DFT results

BFe<sub>2</sub>PSc [I4mm] was studied in r²SCAN + spin-orbit coupling, where its magnetic anisotropy constant equals -0.26 MJ/m³ and its magnetic anisotropy energy equals -0.050 meV per magnetic atom.
CrFe<sub>14</sub>Si [Cmmm] was studied in r²SCAN + spin-orbit coupling, where its magnetic anisotropy constant equals 0.092 MJ/m³, its magnetic anisotropy energy equals 0.0072 meV per magnetic atom, its magnetic anisotropy field equals 0.11 T, its magnetic hardness parameter equals 0.17 and its bound on the energy product equals 174 kJ/m³.
Co<sub>2</sub>FeNi<sub>5</sub> [Pbam] was studied in r²SCAN + spin-orbit coupling, where its magnetic anisotropy constant equals 0.41 MJ/m³, its magnetic anisotropy energy equals 0.028 meV per magnetic atom, its magnetic anisotropy field equals 0.77 T, its magnetic hardness parameter equals 0.53 and its bound on the energy product equals 367 kJ/m³.
CFe<sub>2</sub>Hf<sub>2</sub>Si<sub>2</sub> [C2/m] was studied in r²SCAN + spin-orbit coupling, where its magnetic anisotropy constant equals 0.27 MJ/m³ and its magnetic anisotropy energy equals 0.077 meV per magnetic atom.
Cu<sub>3</sub>NiSe<sub>4</sub> [P-43m] was studied in r²SCAN + spin-orbit coupling, where its magnetic anisotropy constant equals -0.15 MJ/m³ and its magnetic anisotropy energy equals -0.15 meV per magnetic atom.
In experiments on FePt3 (chemically disordered, Fm-3m), the magnetic anisotropy constant is 0.006 MJ/m³ (film, uniaxial Ku, disordered by ion irradiation). L12 FePt<sub>3</sub> was studied in r²SCAN + spin-orbit coupling, where its magnetic anisotropy constant equals 0.45 MJ/m³ and its magnetic anisotropy energy equals 0.16 meV per magnetic atom.
Within r²SCAN + spin-orbit coupling, MnRh<sub>9</sub>V<sub>2</sub> [P4/mmm] is found to have a magnetic anisotropy constant of -0.13 MJ/m³ and a magnetic anisotropy energy of -0.14 meV per magnetic atom.
Ni<sub>9</sub>SnZn<sub>2</sub> [P4/mmm] was studied in r²SCAN + spin-orbit coupling, where its magnetic anisotropy constant equals 0.32 MJ/m³, its magnetic anisotropy energy equals 0.034 meV per magnetic atom, its magnetic anisotropy field equals 2.8 T, its magnetic hardness parameter equals 2.22 and its bound on the energy product equals 16 kJ/m³.
CoNi<sub>5</sub> [Amm2] was studied in r²SCAN + spin-orbit coupling, where its magnetic anisotropy constant equals 0.0083 MJ/m³ and its magnetic anisotropy energy equals 0.0005 meV per magnetic atom.
Within r²SCAN + spin-orbit coupling, BaC<sub>2</sub>Fe<sub>2</sub> [I4/mmm] is found to have a magnetic anisotropy constant of 1.51 MJ/m³ and a magnetic anisotropy energy of 0.33 meV per magnetic atom.
Within r²SCAN + spin-orbit coupling, ordered Co<sub>3</sub>Ge<sub>0.5</sub>Si<sub>0.5</sub> [P4/mmm] is found to have a magnetic anisotropy constant of -0.52 MJ/m³ and a magnetic anisotropy energy of -0.049 meV per magnetic atom.
Within r²SCAN + spin-orbit coupling, Cu<sub>4</sub>Ni<sub>5</sub> [I4/mmm] is found to have a magnetic anisotropy constant of -0.075 MJ/m³ and a magnetic anisotropy energy of -0.0092 meV per magnetic atom.